## monoclinic ZrO2 (P21/c), Mg-Ti pair (MgZr–TiZr), ground-state structure at each charge state q
r2SCAN meta-GGA results
remark: not checked against measurements
V_rel (q = -2, E_F = VBM): -2.7 Å^3
relaxation volume (charge state -2, electron reservoir at the CBM): -2.9 Å^3
dΔE_f/dε for (001) in-plane biaxial strain (positive in tension), q = -2, ε_F = 0 at the VBM: 62 meV/%
rate of change of formation energy with axial tensile strain, stress applied along [100] only, charge -2, electron chemical potential at the valence band maximum: -56 meV/%

## non-crystalline In-Ga oxide of metal composition In:Ga = 2:1, O atom (bonded to 3 In; 3.92 Å from the defect) at interstitial H (charge -1; as H on metal; nearest metals Ga at 1.7 Å, In at 1.9 Å, Ga at 3.0 Å, In at 3.2 Å and In at 3.4 Å)
LAK on r2SCAN geometries results
remark: such values missed their lab check; a learned potential made the glass; the structure isn't a minimum in HSE06; usually not the lowest form at this charge
¹⁷O NMR quadrupolar coupling parameter C_Q: 2.53 MHz

## Ir atom inserted into amorphous Ta3N5, charge state -1, ground-state site in each structural model, averaged over models
r2SCAN meta-GGA results
remark: a learned potential made the glass; charge or spin leaves the guest in some cells
q_Bader(Ir): 0.22 e
total spin magnetic moment: 0.0 μ_B

## Cl-transfer step from adsorbed AlCl3 to the Mo(110) surface, AlCl3* → AlCl2* + Cl*
RPBE//rev-vdW-DF2 results
remark: it probably has a faster way to split; no saddle, as the path falls straight to the products; further bonds break past the saddle
proposed-path barrier height above the adsorbed initial state: 0.59 eV
highest energy on the proposed pathway, relative to the vapour-phase reactant: -0.72 eV

## GaAs, Ga-site W (WGa), charge +1, spin 1, about Td symmetry, nucleus: As with 4 Ga at 2.45 to 2.46 Å, 4.72 Å from the atom with the most spin, mean of 12 alike
HSE06 hybrid DFT results
remark: the isotropic part lacks core polarization; in a test radical the isotropic part was over 25% off the all-electron value
isotropic hyperfine coupling to arsenic-75: 2.20 MHz
axial component T of the As-75 hyperfine tensor (A∥ = a_iso + 2T): 0.39 MHz

## AlN, Sc-Sc pair (ScAl–ScAl), ground-state structure at each charge state q
DD-r2SCAN results
remark: not checked against measurements
relaxation volume ΔV_rel of the 0 charge state: 14.0 Å^3
slope of the defect formation energy versus biaxial strain in the (001) plane (tensile positive) for charge state 0: -394 meV/%
strain sensitivity of the defect formation energy under [100] uniaxial tensile stress, signed minimum over orientations (q = 0): -143 meV/%
highest slope of formation energy vs. tensile strain among defect orientations, uniaxial stress along [100], charge 0: -139 meV/%

## Si, Cu interstitial defect (Cu_i), electrically neutral, paramagnetic with 1 unpaired e⁻
HSE06 (partly with r2SCAN force constants) + T-matrix and Boltzmann transport results
remark: the same calculation in r2SCAN missed its lab check; leaves out scattering by the defect's spin or reorientation
κ_lat(300 K) at a defect concentration of 1×10¹⁷ cm⁻³: 173 W m-1 K-1
k_L (300 K, defect conc. 1e18 cm⁻³): 166 W m-1 K-1
phononic thermal conductivity at 300 K with 1 × 10¹⁹ defects per cubic centimetre: 143 W m-1 K-1
lattice thermal conductivity at 300 K for a defect concentration of 1 × 10²⁰ cm⁻³: 84.3 W m-1 K-1
phonon heat conductivity for 1 × 10²¹ defects per cubic centimeter at 300 K: 30.8 W m-1 K-1

## ZrN (Fm-3m), Ru randomly substituted for Zr, defect-to-lattice-site ratio 2.9:100, corresponding to 6% of the zirconium positions
r2SCAN on PBEsol geometries results
density of states at the Fermi level: 0.31 states/(eV atom)

## OH-terminated β-Ga2O3(010) with 5.8 terminal OH/nm² plus 5.8 bridging OH/nm², reaction O-H* + O-ZnEt* → (O)2Zn* + C2H6 (later ligand exchange; following O-H* + ZnEt2 → O-ZnEt* + C2H6; the grafted Zn is bonded to one O and two OH of the surface), cell cross-section 1.37 nm² parallel to the surface
transition-state theory on ωB97M-V//r2SCAN+rVV10 results
remark: r2SCAN+rVV10 missed its lab check on barriers; a higher saddle may lie on the way
decadic logarithm of the kinetic constant for passing over the barrier, k in s⁻¹, at 100 °C: -5.3
decadic logarithm of the kinetic constant for passing over the barrier, k in s⁻¹, at 200 °C: -1.6
decadic logarithm of the kinetic constant for passing over the barrier, k in s⁻¹, at 300 °C: 0.8
decadic logarithm of the kinetic constant for passing over the barrier, k in s⁻¹, at 400 °C: 2.5

## V_O near an interface of ZrO2/SiO2/Si(001), a-ZrO2 region, 4.7 Å from interface 3 (second interface of SiO2 with ZrO2), 3-fold coordinated to Zr
HSE06 hybrid DFT results
remark: one site in one model
net spin polarization N↑ − N↓ in charge state 0: 0.00 μ_B
d(Zr–Zr), shortest across the vacancy in the 0 charge state: 3.62 Å

## amorphous mixed oxide of indium, gallium and zinc in the atomic proportions 3:2:1, O atom (bonded to 2 In and 1 Zn; 3.70 Å from the defect) at interstitial H (charge -1; as H on metal; nearest metals Zn at 1.7 Å, In at 2.0 Å, Ga at 3.0 Å, In at 3.3 Å and Zn at 3.4 Å)
HSE06 on r2SCAN geometries results
remark: such values missed their lab check; a learned potential made the glass; usually not the lowest form at this charge; includes a lasting rearrangement of the glass
¹⁷O NMR quadrupolar coupling parameter C_Q: 4.86 MHz

## F diffusion along the Σ3 (111)[1-10] symmetric tilt grain boundary in fcc Cu
DFT (PBEsol) results
remark: the same calculation in r2SCAN missed its lab check
activation energy Q for diffusion parallel to [1-10], incl. any defect formation: 1.18 eV
activation energy Q for diffusion parallel to [11-2], incl. any defect formation: 1.18 eV
activation energy in the easiest direction minus the bulk value: -0.03 eV
minimum Q_gb plus segregation energy, relative to lattice diffusion: -0.03 eV

## amorphous In-Ga oxide (In:Ga = 1:5), Ga atom (bonded to 5 O; 3.81 Å from the defect) at an O vacancy holding one H (charge -1; as H on metal; the missing O was bonded to 3 Ga; nearest metals Ga at 1.4 Å, Ga at 1.9 Å, Ga at 2.0 Å, Ga at 3.2 Å and Ga at 3.5 Å)
LAK on r2SCAN geometries results
remark: such values missed their lab check; a learned potential made the glass; metals trap two of the electrons, and in HSE06 such forms are almost never as stable as charge +1
⁷¹Ga quadrupolar coupling constant C_Q: 18.6 MHz

## •Ge≡Ge3 defect near the GeO2/Ge(001) interface, 1.5 Å into the Ge from interface 2, total charge 0, reaction: Ge• + NH3 → Ge-NH2 + H
RPBE + transition-state theory with a kT/h prefactor results
remark: one path at one site in one model; the bonds that change differ from those named; the released atom ends up bonded, not free; an end point may not be fully relaxed; may include a change elsewhere in the stack; not checked against measurements
log10 of the ZPE-corrected reverse rate constant in s⁻¹ at 125 °C: 2.4
log10 of the ZPE-corrected reverse rate constant in s⁻¹ at 400 °C: 6.9

## SiO2(101) (α-cristobalite, single SiOH: 4.9 nm⁻²), Cl atom (in C2H5Cl3W; bonded to W; accepting an H bond from O; one of 3 alike) of the adsorbed product of the step O-WCl4* + BEt3 → O-WEtCl3* + BEt2Cl (earlier: WCl5 binds at O-H and loses Cl as HCl), coverage 0.61 × 10¹⁴ cm⁻²
r2SCAN ΔSCF on r2SCAN+rVV10 geometries results
remark: not checked against measurements; the product may have lower forms
Cl 2p3/2 BE shift (reference: Cl attached to H in HCl vapor): -2.61 eV
Cl 2p3/2 CLS in the initial-state approximation, relative to Cl bonded to H in isolated HCl molecules: -0.21 eV
final-state term of ΔBE(Cl 2p3/2) vs. gas-phase HCl (reference Cl bonded to H): -2.40 eV

## amorphous mixed oxide of indium, gallium and zinc in the atomic proportions 2:1:3, O atom (bonded to 4 Zn; 3.16 Å from the defect) at an O vacancy (charge +2; the missing O was bonded to 1 Ga and 3 Zn; nearest metals Zn at 2.3 Å, Zn at 2.4 Å, Zn at 2.6 Å, Ga at 3.0 Å and Zn at 3.4 Å)
r2SCAN meta-GGA results
remark: such values missed their lab check; a learned potential made the glass
¹⁷O NMR quadrupolar coupling parameter C_Q: -3.35 MHz
asymmetry parameter of the nuclear quadrupole interaction: 0.32

## antiferrodistortive SrTiO3, Ti-site Tc (TcTi), charge +1, spin 1, about C1 symmetry, nucleus: O with 1 Tc at 1.94 Å, 1 Ti at 2.02 Å and 2 Sr at 2.69 to 2.74 Å, 1.94 Å from the atom with the most spin
HSE06 hybrid DFT results
remark: some of the distortion may be the host's own
¹⁷O A_iso: -0.73 MHz
electron–nuclear dipolar coupling constant T for ¹⁷O (A∥ = A_iso + 2T): -5.75 MHz
eQV_zz/h at the ¹⁷O nucleus: -2.42 MHz
nuclear quadrupole coupling asymmetry η: 0.78
N↑ − N↓ in the atom's Voronoi cell: 0.056 electrons
p-orbital spin population in the atom's PAW sphere: 0.031 electrons

## anatase TiO2 (I41/amd) doped with Si on 3.12% of the Ti sites (9.1×10²⁰ cm⁻³), neutral dopants on a regular lattice, r2SCAN cell of the dopant-free crystal, SOC off
r2SCAN meta-GGA results
remark: not checked against measurements
energy of the lowest VBM-derived level in the doped crystal relative to the undoped VBM: -0.051 eV
lowest-sublevel spectral weight of the split valence band edge E_v: 45 %
doping-induced shift of the second-lowest VBM-derived level: 0.102 eV
second-lowest-sublevel spectral weight of the split valence band edge E_v: 50 %

## a shorted capacitor of monoclinic (P21/c) ZrO2 (001) between Rh(110) electrodes, 8 cation planes thick, clamped to the polar phase's lattice, twofold axis a along the polar phase's long axis, fcc Rh strained to fit the film, abrupt single-domain model
PBEsol on r2SCAN+rVV10 geometries results
remark: the same calculation in HSE06 missed its lab check
n-type Schottky barrier height Φ_Bn (mean of the two interfaces): 1.15 eV
p-type SBH (average of both contacts): 2.49 eV

## bare Nb(110), reaction CoCp(CO)2 → Co(C5H5)(CO)* + CO* (dissociative adsorption), 1.23 nm² cell
rev-vdW-DF2//r2SCAN+rVV10 results
remark: r2SCAN+rVV10 missed its lab check on barriers; a higher saddle may lie on the way
activation energy from the adsorbed state: 0.54 eV
saddle-point energy relative to the separated reactants: -4.73 eV
activation energy of the reverse reaction: 0.33 eV

## hexagonal La2O3, Zr-vacancy pair (ZrLa–VLa), charge -2, atom: O with 3 La at 2.29 to 2.33 Å, 2.5 Å from the defect
r2SCAN ΔSCF results
remark: such values missed their lab check
O 1s XPS chemical shift vs. the equivalent site in the defect-free crystal: -0.59 eV
O 1s core-level shift with respect to the site-averaged pristine bulk value: -0.46 eV
initial-state component of the oxygen 1s XPS chemical shift, referenced to the same crystallographic site in the defect-free host: -0.55 eV
final-state contribution to the O 1s core-level shift relative to the same site in the perfect crystal: -0.04 eV

## surface reaction Al(CH3)2Cl_ad → Al(CH3)2_ad + Cl_ad on Al-terminated RuAl(100) in the presence of 13.0 coadsorbed F per nm², 1.07 nm² of surface per periodic cell
rev-vdW-DF2 results
remark: this method missed its lab check on clean surfaces' barriers; the layer rearranges into a higher form than its reference, and a lower one may exist; any barrier to entering the layer is left out
E_TS relative to the gas-phase reactant: -1.11 eV

## bare Cu2O(111) surface, surface O atom (bonded to H and 3 Cu; donating an H bond to O, donating an H bond to S; 0.1 Å below the adsorbate-free surface's top heavy atom) beside reacted MeSO3H (split into CH3O3S (on Cu) and H (on O)), coverage 0.81 × 10¹⁴ cm⁻²
PBEsol ΔSCF on r2SCAN+rVV10 geometries results
remark: its lab check passed, but had no case like this; another termination may be more stable; the surface is metastable, as it has a lower form; includes a rearrangement of the slab; other products may be lower
O 1s binding energy (referenced to the vacuum level of the adsorbate-free surface, calibrated to one measured line): 537.61 eV
ΔE_B(O 1s) relative to the substrate line: 1.60 eV

## interstitial fluorine in an m-HfO2(010) stack contacted on both sides by TiN(001) electrodes, with an O excess of 7.5 nm⁻², depth in electrode 2.4 Å (from interface 1), sheet density 9.4×10¹³ cm⁻²
HSE06 hybrid DFT results
remark: one site in one model; the defect moves or rebonds away from this site; includes a wider rearrangement of the stack; not checked against measurements
E_f(E_F,electrode) relative to molecular F2: -1.10 eV

## amorphous mixed oxide of indium, gallium and zinc in the atomic proportions 2:3:1, Zn atom (neighbours O at 1.96, 2.06, 2.12 and 2.22 Å; H at 1.73 Å; nearest metal In at 2.87 Å; 1.73 Å from the defect) at an O vacancy with one H 2.3 Å away (charge 0; as H on metal; the missing O was bonded to 2 In and 1 Ga; the metals nearest to the vacant site are Ga at 1.6 Å, In at 1.9 Å, In at 3.3 Å, In at 3.4 Å and Ga at 3.6 Å)
HSE06 on r2SCAN geometries results
remark: not checked against measurements; a learned potential made the glass; the isotropic part lacks core polarization; this form is never the stable one in HSE06
⁶⁷Zn Fermi contact coupling constant: 7.6 MHz
smallest-magnitude ⁶⁷Zn A-tensor principal component: 6.9 MHz
principal ⁶⁷Zn hyperfine coupling constant of intermediate magnitude: 7.2 MHz
⁶⁷Zn hyperfine tensor eigenvalue of greatest magnitude: 8.7 MHz

## ordered In0.25Al0.75P (P-43m), Au interstitial defect (Au_i), alloy with ordered site occupancies
r2SCAN with HSE06 band edges results
remark: a lower state may be missing
ZPL position for hole capture by a center of charge 0: 1.78 eV
lattice reorganization energy λ (h⁺ capture, initial q = 0): 0.45 eV
mean phonon energy ħω for hole capture at q = 0: 28 meV
lower bound on the Huang–Rhys factor S for hole capture in charge state 0: 16.2
classical nonradiative hole-trapping barrier (defect charge 0 before capture): 0.96 eV
PL band width W(300 K) for hole capture by the 0 state: 0.38 eV

## α-Al2O3 (R-3c), Ge-Zr pair (GeAl–ZrAl), charge +1, spin 1/2, about C3 symmetry, nucleus: Al with 6 O at 1.83 to 1.98 Å, 3.41 Å from the atom with the most spin, mean of 3 alike
HSE06 hybrid DFT results
remark: this charge is never the stable one; the isotropic part lacks core polarization
isotropic ²⁷Al HFCC: 4.24 MHz
axial part b of the aluminum-27 hyperfine interaction (A∥ = A_iso + 2b): 0.62 MHz

## a-HfO2/a-In2O3 stack, Hf atom (bonded to 5 O at 1.90 to 2.17 Å; 3.1 Å from the defect's centre; 2.3 Å into the amorphous HfO2 from the interface) at an O vacancy with 2 La in place of 2 Hf beside it (charge 0; 1.6 Å into the amorphous HfO2 from the interface) in a stack
r2SCAN ΔSCF on HSE06 geometries results
remark: atoms' shifts narrowly missed their lab check; one small model of the interface; includes a wider rearrangement of the stack; the frozen core made Hf's shifts 21% too large in test molecules
Hf 4f chemical shift relative to the same atom in the absence of the defect: -0.29 eV

## c-BN, B-site Ti (TiB), ground-state structure at each charge state q
HSE06 hybrid DFT results
remark: not checked against measurements
formation energy relative to the unstrained crystal at -1.5% hydrostatic volume strain, charge +1, Fermi energy at the valence band edge: 431 meV
formation energy relative to the unstrained crystal at +1.5% hydrostatic volume strain, charge +1, Fermi energy at the valence band edge: -419 meV
formation enthalpy change of the defect in charge state +1 with -2% equibiaxial strain in the (001) plane, Fermi energy at the valence-band edge: 979 meV
formation enthalpy change of the defect in charge state +1 with +2% equibiaxial strain in the (001) plane, Fermi energy at the valence-band edge: -708 meV
ΔE^f (q = +1, E_F = E_v, σ ∥ [110], ε = -1%): 269 meV
ΔE^f (q = +1, E_F = E_v, σ ∥ [110], ε = +1%): -182 meV

## bare Rh(111), surface Rh atom (bonded to 9 Rh, and to C and Ni of the adsorbate; 0.1 Å above the adsorbate-free surface's top heavy atom) beside the adsorbed product of the step Ni(CO)4 → Ni(CO)3* + CO*, coverage 1.01 per nm²
PBEsol ΔSCF on r2SCAN+rVV10 geometries results
remark: its lab check passed, but had no case like this; the product may have lower forms
Rh 3d5/2 core-level binding energy relative to E_F (calibrated against one experimental peak): 306.90 eV
ΔE_B(Rh 3d5/2) relative to the substrate line: -0.32 eV

## the gas-phase ligand exchange MoF5 + BCl3 → MoClF4 + BCl2F
r2SCAN-D4//ωB97X-D3(BJ) results
remark: not checked against measurements
activation enthalpy at 298 K relative to the separated reactants on the doublet surface: -19.6 kJ/mol

## the reaction Ru(Me-amd)2(CO)2* → Ru(Me-amd)2(CO)* + CO* on Ru(10-15) precovered with 11.8 H per nm², 1.69 nm² cell, Me-amd: N,N'-dimethylacetamidinate
RPBE//rev-vdW-DF2 results
remark: DFT didn't follow the whole path
coverage-induced shift of the transition-state energy from its clean-surface value, both relative to the gas phase: 1.87 eV